First-principles data

cassiterite (tin dioxide), S_{O} defect, charge +1, spin 1/2, about C2v symmetry, nucleus: Sn with 5 O at 1.96 to 2.10 Å and 1 S at 2.40 Å, 2.4 Å from the atom with the most spin, mean of 2 alike
functional: HSE06
remark: this charge is never the stable one; the isotropic part lacks core polarization
Fermi contact term of the ¹¹⁹Sn hyperfine interaction: 131 MHz
A_dip(¹¹⁹Sn) (A∥ = A_iso + 2A_dip): 5.44 MHz